Compound, Symmetry, System, Theory, Remark, Result
Pd₂La₂AsPO₂(100), "P4mm, No. 99", "top layer LaPdAsO, then LaPdPO", DFT-r2SCAN, -, work function 3.64 eV
cesium sulphate, "Pnma, No. 62", Liᵢ defect, r²SCAN with HSE06 band edges, further charges may be stable, zero phonon line (hole capture at charge 0) 4.93 eV; relaxation energy (hole capture at charge 0) 3.58 eV; mean phonon energy (hole capture at charge 0) 53 meV; lower bound on the Huang Rhys factor (hole capture at charge 0) 68.2; classical barrier to nonradiative capture (hole capture at charge 0) 0.13 eV; emission peak if radiative (hole capture at charge 0) 1.35 eV
α-quartz silicon(IV) oxide, "P3₂21, No. 154", nearest-neighbor N_{O}–Ge_{Si} pair, DFT-HSE06, -, binding energy (positive if they attract) (Ge_Si(0) + N_O(0) → Ge_Si–N_O(0)) 0.31 eV
monoclinic gallium sesquioxide, -, nearest-neighbor Zn_{Ga}–S_{O} pair, PBE0, S_O(+4) may not be converged; the host may rearrange around S_O(+4), binding energy (positive if they attract) (S_O(+4) + Zn_Ga(-1) → S_O–Zn_Ga(+3)) 2.20 eV
m-zirconium(IV) oxide, -, nearest-neighbor Y_{Zr}–N_{O} pair, DFT-HSE06, N_O–Y_Zr(+6) has rearranged away from the named sites; the host may rearrange around N_O–Y_Zr(+6); N_O–Y_Zr(+6) may not be converged, metastable transition level above valence band (+6/+5) 0.74 eV; metastable transition level below conduction band (+6/+5) 4.46 eV
SnZn₂SiP₄, "I4̄, No. 82", Sb_{Sn} defect, r²SCAN with HSE06 band edges, -, emission width at 300 K (hole capture at charge 0) 0.28 eV
UK₂Br₆, "P3̄1m, No. 162", -, DFT-HSE06, -, computed layer band gap 3.18 eV
ZnSr₂S₃, "Pnma, No. 62", "Li_{Sr} defect, 4c site (0.24, 0.25, 0.96)", r²SCAN with HSE06 band edges, further charges may be stable, transition level above valence band (+1/0) 0.47 eV; transition level below conduction band (+1/0) 2.91 eV; transition level above valence band (0/-1) 0.53 eV; transition level below conduction band (0/-1) 2.85 eV
arsenious oxide, "P4₂/n, No. 86", -, r²SCAN+rVV10, -, layer thickness between outermost nuclei 1.51 Å; layer strain when freed -2.2 %; layer spacing in the crystal 3.60 Å; shortest contact between layers 2.87 Å
α-ferric fluoride(011̄2), -, "top layer half a plane of F, then F and Fe", r²SCAN+U, -, moment within spheres of topmost atoms (Fe) 3.92 μB
Mg4CdS5, I-4m2, "(100) surface, ending in Mg4CdS5 over Mg4CdS5, from the bulk band edges", DFT-HSE06, -, ionization potential 6.99 eV
KGaBr4, R3c, "(11-20) surface, ending in 2 Br over Br, from the bulk band edges", DFT-HSE06, -, electron affinity 3.08 eV
ferroelectric orthorhombic hafnium(IV) oxide, -, nearest-neighbor Si_{Hf}–Mg_{Hf} pair, DFT-HSE06, some electrons of Mg_Hf–Si_Hf(-4) may be the host's own; Mg_Hf–Si_Hf(-4) may not be converged, net spin moment (charge -4) 0 μB
beta-Si3N4, P63/m, Hf on Si's site next to P on Si's site, DFT-HSE06, some electrons of Hf_Si–P_Si(-5) may be the host's own; Hf_Si–P_Si(-5) may not be converged, net spin moment (charge -5) 0 μB
ordered In₀.₂Al₀.₈Sb(010), "Imm2, No. 44", "top layer AlSb, then AlSb, AlSb and AlSb, from the bulk band edges", r²SCAN+rVV10, -, ionization potential 4.93 eV
MgSiAsP, Cc, "(001) surface, ending in half a plane of AsP over MgSi", DFT-r2SCAN, -, mean surface energy 1.09 J/m²; filled surface states above valence top 0.70 eV; empty surface states below conduction bottom 0.41 eV; mean tensile surface stress averaged over directions 1.2 N/m
tetragonal LaOF, P4/nmm, "interstitial H, in the growth that favours it most", r²SCAN with HSE06 band edges, -, formation energy with Fermi level at valence band top (charge +1) -1.42 eV; formation energy with Fermi level at valence band top (charge 0) 2.95 eV; formation energy with Fermi level at valence band top (charge -1) 5.44 eV
Te₃SeO₈, "P1̄, No. 2", "N_{O} defect, Wyckoff position 2i (0.24, 0.97, 0.43), at the chemical potential limit that most favours the defect", r²SCAN+rVV10 with HSE06 band edges, -, formation energy with Fermi level in mid gap 2.84 eV
BaPdF4, I4/mcm, "(001) surface, ending in half a plane of Pd over 2 F, from the bulk band edges", DFT-r2SCAN, -, electron affinity 5.28 eV
GaSb0.622As0.378, F-43m, random alloy, r²SCAN+rVV10, -, energy of formation -0.27 eV per atom
alpha-aluminum(III) oxide, -, nearest-neighbor Oᵢ–Si_{Al} pair, DFT-HSE06, -, binding energy (positive if they attract) (Fermi level at mid-gap) 0.56 eV; binding energy (positive if they attract) (between neutral defects) 3.59 eV
InSiTe(0001), "R3̄m, No. 166", "top layer Te, then In", r²SCAN+rVV10, -, outer atoms move out from slab middle (Te) 0.00 Å
Cu₄KAs₂(011̄2), "R3̄m, No. 166", "top layer half a plane of K, then Cu", DFT-r2SCAN, -, outer atoms move out from slab middle (K) 0.18 Å
RuMo₂Ti₂(110), "I4/mmm, No. 139", "top layer RuMo2Ti2, then RuMo2Ti2", DFT-r2SCAN, -, tensile surface stress averaged over directions 2.5 N/m